DFT results

1. Nd2CuRhO6 in P21/c, no. 14: DFT (r2SCAN) E_f -2.3 eV/atom
2. MnSnVO6 in P2/c, no. 13: HSE06+D3 E_f -2.0 eV/atom
3. Nb3InBi in I4/mmm, no. 139: r²SCAN+rVV10 E_f 0.0 eV/atom
4. MgNiGe3As4 in C2/m, no. 12: r²SCAN+rVV10 E_f -0.2 eV/atom
5. MgNiFeSnSe4 in P21/m, no. 11: r²SCAN+rVV10 E_f -0.6 eV/atom
6. Na2PtZrO5 in Pnma, no. 62: DFT (r2SCAN) E_f -2.0 eV/atom
7. AgAu2BiO in P1, no. 1: r²SCAN+rVV10 E_f -0.4 eV/atom
8. WCo in P4/mmm, no. 123: DFT (r2SCAN) E_f 0.1 eV/atom
9. AlPO4 in P-6, no. 174: DFT (r2SCAN) E_f -2.6 eV/atom; vs lab value: AlPO4 (phase not stated): formation enthalpy -1733.8 kJ/mol, or -2.9949 eV/atom (single crystal, 298 K)
10. Ag2Fe2ZrO5 in P63/mmc, no. 194: r²SCAN+U E_f -1.6 eV/atom
11. YBiO in P-1: r²SCAN+rVV10 E_f -2.4 eV/atom
12. MgSc2S4 in C2/m: DFT (r2SCAN) E_f -2.0 eV/atom
13. CuGaP in P63/mmc: r²SCAN+rVV10 E_f 0.0 eV/atom
14. Ru15O32 in Fmmm: DFT (r2SCAN) E_f -1.1 eV/atom
15. BiCu4O3 in C2, no. 5, spin polarisation off: r²SCAN+rVV10 E_f -0.7 eV/atom
16. BiP2O6F in P-1, no. 2: r²SCAN+rVV10 E_f -2.2 eV/atom
17. Mn5PtAs2 in P-4m2: r²SCAN+rVV10 E_f -0.4 eV/atom
18. Fe4Al2O9 in P-3c1: hybrid DFT (HSE06) E_f -2.2 eV/atom
19. Ra2ThO4 in Pbam, no. 55: hybrid DFT (HSE06) E_f -3.1 eV/atom
20. ZnTiN2 in R-3m, no. 166: DFT (r2SCAN) E_f -1.0 eV/atom
21. Cs5BaMg6Mn6Bi12 in Pmmm, no. 47: DFT (r2SCAN) E_f -0.4 eV/atom
22. ZrCO4 in P-1: r²SCAN+rVV10 E_f -2.5 eV/atom
23. Sc3Zr3Si2P4S24Cl in P1, no. 1: r²SCAN+rVV10 E_f -1.1 eV/atom
24. LiTa12O12 in P4/mmm, no. 123: DFT (r2SCAN) E_f -2.1 eV/atom
25. In2RuNbO8 in P2/c: DFT (r2SCAN) E_f -1.9 eV/atom
26. Y2ZnRuO6 in P21/c, no. 14: DFT (r2SCAN) E_f -2.5 eV/atom
27. AuTaO4 in C2/c, no. 15: DFT (r2SCAN) E_f -1.8 eV/atom
28. Ca5Fe6O14 in R-3, no. 148: DFT (r2SCAN) E_f -2.3 eV/atom
29. LaBiZnO4 in C2221, no. 20, spin polarisation off: r²SCAN+rVV10 E_f -2.2 eV/atom
30. Cd2Sn3S4 in R-3m, no. 166: DFT (r2SCAN) E_f -0.2 eV/atom
31. Pr2Cd3Sb4 in P63mc, no. 186: r²SCAN+rVV10 E_f -0.7 eV/atom
32. Cu4TaO4 in P2/c, no. 13: DFT (r2SCAN) E_f -1.4 eV/atom